Simulation summary

compound	space group	functional	remark	result
Y2Pt4GaAl	P-3m1, trigonal	DFT-r2SCAN	-	formation energy -1.20 eV per atom
NbVSnC	P-3m1	DFT-r2SCAN	-	formation energy -0.42 eV per atom
TiAu4	Immm, orthorhombic	DFT-r2SCAN	-	mean Bader basin volume (Ti) 10.3 Å³; mean Bader basin volume (Au) 19.0 Å³
K2PmYS4	P2/m, monoclinic	r2SCAN+rVV10	4f levels left out	energy above hull 3 meV/atom; density 3.48 g/cm³